Simulation summary

formula  symmetry  method  result
monoclinic UCaSr2As4  P2/m  r²SCAN+rVV10  band centre from the Fermi level (filled shells, As 4p) -1.41 eV
tetragonal ZnLaAs2  P4/nmm  r2SCAN meta-GGA  band centre from the Fermi level (filled shells, As 4s) -11.56 eV; electrons per atom (filled shells, As 4p) 3.8; band centre from the Fermi level (filled shells, As 4p) -3.71 eV